GGA-PBEsol predicts that Fe2CoNi2(110) surface [I4/mmm, tetragonal] (d_slab = 3.5 Å) has a mean density of states in a window of roughly ±0.2 eV centred on EF of 1.312 states/eV per atom, a spin polarisation in the vicinity of the Fermi level of -69.18 % and a maximum atom-resolved spin moment of 2.834 Bohr magnetons. GGA-PBE predicts that TaW(100) surface [Cmmm, orthorhombic] (d_slab = 6.5 Å) has a mean density of states in a window of roughly ±0.2 eV centred on EF of 1.536 states/eV per atom. LDA predicts that CoNiB2 [Pmn21, orthorhombic] has a mean density of states in a window of roughly ±0.2 eV centred on EF of 0.451 states/eV per atom. GGA-PBEsol gives a (100) slab of NiGe (approximately 8 Å thick) a mean density of states in a window of roughly ±0.2 eV centred on EF of 0.569 states/eV per atom. GGA-PBEsol gives ZrPtSi2 [Pmc21, orthorhombic] a mean density of states in a window of roughly ±0.2 eV centred on EF of 0.501 states/eV per atom. LDA gives a (111) slab of RuGe2 (thickness ≈ 14 Å, Si substituted for the outermost Ge) a mean density of states in a window of roughly ±0.2 eV centred on EF of 0.682 states/eV per atom. GGA-PBE gives the (11-20) surface of HfVN2 [P-6m2] (5.9 Å film) a mean density of states in a window of roughly ±0.2 eV centred on EF of 0.691 states/eV per atom. GGA-PBEsol gives rutile WO2(100) surface [P42/mnm, tetragonal] (d_slab = 7.4 Å) a mean density of states in a window of roughly ±0.2 eV centred on EF of 0.382 states/eV per atom.